Relaxed structures from a DFT study of Al(C2H5)Cl2 adsorbed on Al-terminated Ni2Al3(10-11)

They can include metastable forms and reference structures, such as a clean host or a free molecule. Learned potentials proposed many of the starting structures, and made any amorphous part.

A slab (Al61C2Cl2H5Ni30), relaxed in rev-vdW-DF2 with the first 50 atoms held:
100
Lattice="11.7163 0 0 -5.5533 10.3166 0 0 0 27.5" pbc="T T F"
Al 5.361 1.13 6
Al 1.908 3.193 6
Al -1.546 5.256 6
Al 6.716 7.32 6
Al 3.262 9.383 6
Al 2.685 0.572 6.108
Al 8.154 1.882 6.054
Al -0.769 2.635 6.108
Al 4.7 3.946 6.054
Al 7.493 4.698 6.108
Al 1.246 6.009 6.054
Al 4.039 6.762 6.108
Al -2.208 8.072 6.054
Al 0.585 8.825 6.108
Al 6.055 10.136 6.054
Ni 9.837 0.777 7.418
Ni 6.383 2.841 7.418
Ni 2.929 4.904 7.418
Ni -0.524 6.967 7.418
Ni -3.978 9.031 7.418
Ni 7.162 0.221 7.528
Ni 3.708 2.284 7.528
Ni 0.254 4.348 7.528
Ni -3.2 6.411 7.528
Ni 5.063 8.474 7.528
Al 2.598 0.427 8.839
Al -0.856 2.49 8.839
Al 7.407 4.553 8.839
Al 3.953 6.617 8.839
Al 0.499 8.68 8.839
Al 5.391 1.179 8.892
Al 8.184 1.932 8.946
Al 1.937 3.243 8.892
Al 4.73 3.995 8.946
Al -1.517 5.306 8.892
Al 1.276 6.059 8.946
Al 6.746 7.369 8.892
Al -2.178 8.122 8.946
Al 3.292 9.433 8.892
Al 6.085 10.185 8.946
Ni 7.074 0.074 10.257
Ni 3.62 2.138 10.257
Ni 0.166 4.201 10.257
Ni -3.287 6.264 10.257
Ni 4.975 8.328 10.257
Ni 0.945 1.582 10.366
Ni 9.207 3.645 10.366
Ni 5.753 5.708 10.366
Ni 2.299 7.771 10.366
Ni -1.155 9.835 10.366
Al 8.104 1.798 11.639
Al 4.641 3.876 11.642
Al 6.022 10.05 11.643
Al 2.612 0.443 11.713
Al -0.836 2.52 11.715
Al 7.424 4.585 11.714
Al -1.487 5.356 11.735
Al 1.18 5.921 11.684
Al 3.961 6.637 11.713
Al -2.254 7.972 11.685
Al 5.407 1.235 11.753
Al 1.968 3.285 11.765
Al 6.769 7.417 11.766
Al 0.522 8.72 11.754
Al 3.334 9.473 11.752
Ni 0.833 1.401 13.194
Ni 9.088 3.445 13.188
Ni 5.648 5.524 13.194
Ni 2.201 7.597 13.186
Ni -1.261 9.665 13.187
Ni 9.911 0.863 13.255
Ni 6.424 2.946 13.253
Ni 2.942 5.015 13.304
Ni -0.477 7.048 13.268
Ni -3.886 9.093 13.306
Al 5.351 1.126 14.44
Al 7.973 1.579 14.399
Al 4.505 3.672 14.406
Al -1.552 5.25 14.386
Al 3.264 9.371 14.44
Al 5.907 9.834 14.407
Al 2.73 0.675 14.454
Al -0.751 2.699 14.479
Al 1.829 3.227 14.453
Al 7.54 4.742 14.479
Al 4.109 6.849 14.454
Al 6.784 7.266 14.455
Al 1.129 5.892 14.633
Al -2.252 7.915 14.637
Al 0.617 8.875 14.564
Cl 1.144 6.133 17.001
Cl -2.041 8.05 17.017
Al 0.296 8.343 17.023
H 2.735 9.93 18.091
H 2.887 8.304 18.778
C 0.829 9.072 18.772
C 2.351 9.261 18.88
H 0.311 10.038 18.914
H 0.462 8.41 19.575
H 2.648 9.698 19.847

A slab (Al61C2Cl2H5Ni30), relaxed in rev-vdW-DF2 with the first 50 atoms held:
100
Lattice="11.7163 0 0 -5.5533 10.3166 0 0 0 27.5" pbc="T T F"
Al 5.361 1.13 6
Al 1.908 3.193 6
Al -1.546 5.256 6
Al 6.716 7.32 6
Al 3.262 9.383 6
Al 2.685 0.572 6.108
Al 8.154 1.882 6.054
Al -0.769 2.635 6.108
Al 4.7 3.946 6.054
Al 7.493 4.698 6.108
Al 1.246 6.009 6.054
Al 4.039 6.762 6.108
Al -2.208 8.072 6.054
Al 0.585 8.825 6.108
Al 6.055 10.136 6.054
Ni 9.837 0.777 7.418
Ni 6.383 2.841 7.418
Ni 2.929 4.904 7.418
Ni -0.524 6.967 7.418
Ni -3.978 9.031 7.418
Ni 7.162 0.221 7.528
Ni 3.708 2.284 7.528
Ni 0.254 4.348 7.528
Ni -3.2 6.411 7.528
Ni 5.063 8.474 7.528
Al 2.598 0.427 8.839
Al -0.856 2.49 8.839
Al 7.407 4.553 8.839
Al 3.953 6.617 8.839
Al 0.499 8.68 8.839
Al 5.391 1.179 8.892
Al 8.184 1.932 8.946
Al 1.937 3.243 8.892
Al 4.73 3.995 8.946
Al -1.517 5.306 8.892
Al 1.276 6.059 8.946
Al 6.746 7.369 8.892
Al -2.178 8.122 8.946
Al 3.292 9.433 8.892
Al 6.085 10.185 8.946
Ni 7.074 0.074 10.257
Ni 3.62 2.138 10.257
Ni 0.166 4.201 10.257
Ni -3.287 6.264 10.257
Ni 4.975 8.328 10.257
Ni 0.945 1.582 10.366
Ni 9.207 3.645 10.366
Ni 5.753 5.708 10.366
Ni 2.299 7.771 10.366
Ni -1.155 9.835 10.366
Al 4.667 3.86 11.642
Al 1.197 5.925 11.639
Al -2.267 8.002 11.643
Al 2.607 0.447 11.713
Al 8.108 1.782 11.685
Al 7.42 4.57 11.713
Al 3.973 6.647 11.714
Al 0.516 8.712 11.715
Al 3.322 9.482 11.735
Al 5.989 10.047 11.685
Al 5.414 1.227 11.765
Al -0.832 2.529 11.752
Al 1.979 3.283 11.753
Al -1.5 5.362 11.752
Al 6.777 7.412 11.766
Ni 0.847 1.407 13.186
Ni 9.101 3.476 13.185
Ni 5.641 5.529 13.194
Ni 2.18 7.572 13.189
Ni -1.26 9.651 13.195
Ni 9.886 0.858 13.268
Ni 6.477 2.904 13.304
Ni 3.004 4.99 13.253
Ni -0.483 7.072 13.255
Ni -3.967 9.142 13.306
Al 1.911 3.182 14.44
Al 4.553 3.644 14.405
Al -1.558 5.253 14.439
Al 1.066 5.705 14.398
Al -2.402 7.799 14.408
Al 3.257 9.377 14.387
Al 2.755 0.66 14.454
Al 5.432 1.076 14.453
Al 7.538 4.802 14.453
Al 4.056 6.825 14.479
Al 6.636 7.355 14.455
Al 0.632 8.869 14.48
Al 8.111 1.728 14.636
Al -0.737 2.688 14.559
Al 5.938 10.023 14.636
Cl 8.325 1.869 17.005
Al -1.042 2.158 17.018
Cl 5.954 10.274 17.017
H -0.601 5.058 18.025
H -2.164 4.552 18.687
C -0.623 2.986 18.755
C -1.075 4.455 18.817
H 0.467 2.913 18.916
H -1.09 2.402 19.567
H -0.82 4.927 19.779

A slab (Al61C2Cl2H5Ni30), relaxed in rev-vdW-DF2 with the first 50 atoms held:
100
Lattice="11.7163 0 0 -5.5533 10.3166 0 0 0 27.5" pbc="T T F"
Al 5.361 1.13 6
Al 1.908 3.193 6
Al -1.546 5.256 6
Al 6.716 7.32 6
Al 3.262 9.383 6
Al 2.685 0.572 6.107
Al 8.154 1.882 6.054
Al -0.769 2.635 6.107
Al 4.7 3.946 6.054
Al 7.493 4.698 6.107
Al 1.246 6.009 6.054
Al 4.039 6.762 6.107
Al -2.208 8.072 6.054
Al 0.585 8.825 6.107
Al 6.055 10.136 6.054
Ni 9.837 0.777 7.418
Ni 6.383 2.841 7.418
Ni 2.929 4.904 7.418
Ni -0.524 6.967 7.418
Ni -3.978 9.031 7.418
Ni 7.162 0.221 7.528
Ni 3.708 2.284 7.528
Ni 0.254 4.348 7.528
Ni -3.2 6.411 7.528
Ni 5.063 8.474 7.528
Al 2.598 0.427 8.839
Al -0.856 2.49 8.839
Al 7.407 4.553 8.839
Al 3.953 6.617 8.839
Al 0.499 8.68 8.839
Al 5.391 1.179 8.892
Al 8.184 1.932 8.946
Al 1.937 3.243 8.892
Al 4.73 3.995 8.946
Al -1.517 5.306 8.892
Al 1.276 6.059 8.946
Al 6.746 7.369 8.892
Al -2.178 8.122 8.946
Al 3.292 9.433 8.892
Al 6.085 10.185 8.946
Ni 7.074 0.074 10.257
Ni 3.62 2.138 10.257
Ni 0.166 4.201 10.257
Ni -3.287 6.264 10.257
Ni 4.975 8.328 10.257
Ni 0.945 1.582 10.366
Ni 9.207 3.645 10.366
Ni 5.753 5.708 10.366
Ni 2.299 7.771 10.366
Ni -1.155 9.835 10.366
Al 8.121 1.797 11.642
Al 4.65 3.862 11.638
Al 1.187 5.939 11.642
Al -0.842 2.506 11.713
Al 7.427 4.584 11.714
Al 3.97 6.649 11.714
Al 6.776 7.42 11.734
Al -2.274 7.985 11.685
Al 0.506 8.7 11.713
Al 6.009 10.036 11.685
Al 2.622 0.467 11.755
Al 5.433 1.22 11.752
Al 1.953 3.299 11.752
Al -1.486 5.349 11.765
Al 3.315 9.48 11.765
Ni 0.839 1.411 13.189
Ni 9.095 3.464 13.194
Ni 5.634 5.509 13.188
Ni 2.194 7.587 13.194
Ni -1.255 9.661 13.189
Ni 9.93 0.84 13.304
Ni 6.457 2.927 13.254
Ni 2.97 5.009 13.254
Ni -0.513 7.079 13.304
Ni -3.93 9.112 13.269
Al 5.364 1.119 14.439
Al 8.007 1.581 14.406
Al 1.897 3.19 14.439
Al 4.519 3.642 14.398
Al 1.051 5.736 14.406
Al 6.711 7.312 14.385
Al -0.725 2.738 14.454
Al 7.511 4.762 14.478
Al -1.625 5.291 14.453
Al 4.087 6.807 14.478
Al 0.655 8.913 14.454
Al 3.329 9.33 14.453
Al 2.715 0.623 14.573
Al -2.325 7.956 14.635
Al 6.008 9.977 14.635
Al 2.397 0.091 17.036
Cl -2.315 8.194 17.003
Cl 6.212 10.1 17.002
C 2.799 0.764 18.842
H 3.896 0.881 18.914
H 2.386 1.787 18.912
H -2.852 9.2 19.968
H -4.371 10.112 19.966
C -3.276 10.216 20
H 2.534 0.328 20.981

A slab (Al61C2Cl2H5Ni30), relaxed in rev-vdW-DF2 with the first 50 atoms held:
100
Lattice="11.7163 0 0 -5.5533 10.3166 0 0 0 27.5" pbc="T T F"
Al 5.361 1.13 6
Al 1.908 3.193 6
Al -1.546 5.256 6
Al 6.716 7.32 6
Al 3.262 9.383 6
Al 2.685 0.572 6.108
Al 8.154 1.882 6.054
Al -0.769 2.635 6.108
Al 4.7 3.946 6.054
Al 7.493 4.698 6.108
Al 1.246 6.009 6.054
Al 4.039 6.762 6.108
Al -2.208 8.072 6.054
Al 0.585 8.825 6.108
Al 6.055 10.136 6.054
Ni 9.837 0.777 7.418
Ni 6.383 2.841 7.418
Ni 2.929 4.904 7.418
Ni -0.524 6.967 7.418
Ni -3.978 9.031 7.418
Ni 7.162 0.221 7.528
Ni 3.708 2.284 7.528
Ni 0.254 4.348 7.528
Ni -3.2 6.411 7.528
Ni 5.063 8.474 7.528
Al 2.598 0.427 8.839
Al -0.856 2.49 8.839
Al 7.407 4.553 8.839
Al 3.953 6.617 8.839
Al 0.499 8.68 8.839
Al 5.391 1.179 8.892
Al 8.184 1.932 8.946
Al 1.937 3.243 8.892
Al 4.73 3.995 8.946
Al -1.517 5.306 8.892
Al 1.276 6.059 8.946
Al 6.746 7.369 8.892
Al -2.178 8.122 8.946
Al 3.292 9.433 8.892
Al 6.085 10.185 8.946
Ni 7.074 0.074 10.257
Ni 3.62 2.138 10.257
Ni 0.166 4.201 10.257
Ni -3.287 6.264 10.257
Ni 4.975 8.328 10.257
Ni 0.945 1.582 10.366
Ni 9.207 3.645 10.366
Ni 5.753 5.708 10.366
Ni 2.299 7.771 10.366
Ni -1.155 9.835 10.366
Al 8.099 1.796 11.63
Al 4.66 3.86 11.648
Al 1.192 5.924 11.64
Al 6.007 10.055 11.646
Al 2.602 0.438 11.715
Al -0.839 2.519 11.71
Al -1.48 5.35 11.744
Al 3.96 6.625 11.696
Al -2.269 7.981 11.674
Al 0.503 8.691 11.695
Al 5.409 1.211 11.768
Al 1.967 3.282 11.768
Al 7.438 4.607 11.754
Al 6.763 7.427 11.766
Al 3.313 9.471 11.776
Ni 0.828 1.417 13.195
Ni 6.423 2.899 13.246
Ni 9.089 3.455 13.154
Ni 5.665 5.54 13.222
Ni 2.188 7.588 13.177
Ni -1.259 9.659 13.193
Ni 9.89 0.864 13.256
Ni 2.975 4.989 13.269
Ni -0.493 7.065 13.256
Ni -3.91 9.093 13.314
Al 7.995 1.602 14.413
Al 4.542 3.687 14.429
Al -1.609 5.255 14.418
Al 1.054 5.745 14.406
Al 4.076 6.839 14.423
Al 0.648 8.902 14.441
Al 5.9 9.864 14.406
Al 2.71 0.649 14.464
Al 5.341 1.113 14.473
Al -0.757 2.72 14.465
Al 1.877 3.19 14.47
Al 6.748 7.284 14.522
Al 3.279 9.352 14.485
Al 7.487 4.619 14.573
Al -2.268 7.928 14.59
Al 8.393 5.902 16.771
Cl -2.005 7.884 16.943
Cl 6.459 7.122 17.02
H 8.658 2.853 17.459
H 7.188 3.413 18.277
C 8.289 3.415 18.336
H -1.757 4.814 18.445
C 8.858 4.84 18.367
H 8.569 2.835 19.23
H 8.499 5.385 19.258

A slab (Al61C2Cl2H5Ni30), relaxed in rev-vdW-DF2 with the first 50 atoms held:
100
Lattice="11.7163 0 0 -5.5533 10.3166 0 0 0 27.5" pbc="T T F"
Al 5.361 1.13 6
Al 1.908 3.193 6
Al -1.546 5.256 6
Al 6.716 7.32 6
Al 3.262 9.383 6
Al 2.685 0.572 6.108
Al 8.154 1.882 6.054
Al -0.769 2.635 6.108
Al 4.7 3.946 6.054
Al 7.493 4.698 6.108
Al 1.246 6.009 6.054
Al 4.039 6.762 6.108
Al -2.208 8.072 6.054
Al 0.585 8.825 6.108
Al 6.055 10.136 6.054
Ni 9.837 0.777 7.418
Ni 6.383 2.841 7.418
Ni 2.929 4.904 7.418
Ni -0.524 6.967 7.418
Ni -3.978 9.031 7.418
Ni 7.162 0.221 7.528
Ni 3.708 2.284 7.528
Ni 0.254 4.348 7.528
Ni -3.2 6.411 7.528
Ni 5.063 8.474 7.528
Al 2.598 0.427 8.839
Al -0.856 2.49 8.839
Al 7.407 4.553 8.839
Al 3.953 6.617 8.839
Al 0.499 8.68 8.839
Al 5.391 1.179 8.892
Al 8.184 1.932 8.946
Al 1.937 3.243 8.892
Al 4.73 3.995 8.946
Al -1.517 5.306 8.892
Al 1.276 6.059 8.946
Al 6.746 7.369 8.892
Al -2.178 8.122 8.946
Al 3.292 9.433 8.892
Al 6.085 10.185 8.946
Ni 7.074 0.074 10.257
Ni 3.62 2.138 10.257
Ni 0.166 4.201 10.257
Ni -3.287 6.264 10.257
Ni 4.975 8.328 10.257
Ni 0.945 1.582 10.366
Ni 9.207 3.645 10.366
Ni 5.753 5.708 10.366
Ni 2.299 7.771 10.366
Ni -1.155 9.835 10.366
Al 8.114 1.797 11.648
Al 4.646 3.86 11.64
Al -2.255 7.991 11.646
Al 6 10.049 11.63
Al 2.616 0.455 11.709
Al 1.974 3.286 11.745
Al 7.415 4.562 11.696
Al 1.185 5.917 11.674
Al 3.957 6.628 11.695
Al 0.502 8.691 11.715
Al 5.421 1.219 11.768
Al -0.824 2.544 11.754
Al -1.499 5.363 11.767
Al 6.768 7.407 11.776
Al 3.309 9.464 11.768
Ni 9.876 0.835 13.244
Ni 0.827 1.392 13.153
Ni 9.12 3.477 13.223
Ni 5.643 5.525 13.177
Ni 2.195 7.596 13.192
Ni -1.271 9.67 13.195
Ni 6.429 2.926 13.269
Ni 2.962 5.002 13.255
Ni -0.455 7.029 13.314
Ni -3.925 9.117 13.258
Al 7.996 1.623 14.429
Al 1.844 3.193 14.419
Al 4.509 3.682 14.406
Al 7.532 4.777 14.423
Al 4.102 6.838 14.441
Al -2.362 7.8 14.406
Al 5.897 9.856 14.413
Al 2.697 0.658 14.464
Al 5.331 1.127 14.47
Al -1.511 5.218 14.524
Al 6.733 7.289 14.486
Al 0.612 8.902 14.463
Al 3.242 9.366 14.473
Al -0.776 2.552 14.573
Al 1.188 5.866 14.591
Al 0.152 3.839 16.764
Cl 1.453 5.838 16.942
Cl -1.788 5.047 17.024
H 0.691 0.805 17.384
H 10.859 1.191 18.157
C 0.235 1.301 18.259
C 0.657 2.773 18.348
H 1.751 2.853 18.468
H 0.539 0.725 19.148
H 0.214 3.254 19.238
